We ran r2SCANh on InAl3N4 in Cm (remark: without LO-TO splitting) and found that its highest phonon wavenumber at q = 0 (without LO–TO splitting) is 751 1/cm.